Simulation summary

ordered HgS₀.₅Te₀.₅ (P3m1), Ag_Hg defect (next to 1 S and 3 Te), 1 in 18 | PBE+D3(BJ) | theoretical E_gap (HOMO-LUMO) 0.000 eV
ordered Ge₀.₂₅Si₀.₇₅ (P3m1), neutral V_Ge defect (site 1 of 3), 48-atom cell | HSE06 (remark: doubtful: the moment doesn't fit the electron count, so bands are partly filled on this k-mesh) | theoretical E_gap (HOMO-LUMO) 0.000 eV | net spin magnetic moment per cell 1 μ_B | max. atomic spin moment ms 0.169 μ_B
h-WO₃ (P6/mmm), neutral V_W defect, 24-atom cell | SCAN (remark: doubtful: the moment doesn't fit the electron count, so bands are partly filled on this k-mesh) | theoretical E_gap (HOMO-LUMO) 0.000 eV
Cu₂FeSnS₄ (Fmm2), Pd_Cu defect, 1 in 8 | PBE | theoretical E_gap (HOMO-LUMO) 0.000 eV